Ta (space group Im-3m), in shear on (112) along [11-1], other stresses relaxed; r2SCAN meta-GGA; distance between the Ta-Ta neighbours that the load stretches most (at 0% shear strain) 3.303 Å; distance between the Ta-Ta neighbours that the load stretches most (at 1.4% shear strain) 3.315 Å; distance between the Ta-Ta neighbours that the load stretches most (at 3.5% shear strain) 3.334 Å; distance between the Ta-Ta neighbours that the load stretches most (at 7% shear strain) 3.367 Å; distance between the Ta-Ta neighbours that the load stretches most (at 8.8% shear strain) 3.385 Å; distance between the Ta-Ta neighbours that the load stretches most (at 9.6% shear strain) 3.394 Å